First-principles data

With DFT (PBEsol), we obtain for Ba1 Hf2 O6 Pb1 (Amm2, no. 38) (remark: doubtful) a hole effective mass (harmonic mean over directions) of 1.597 mₑ.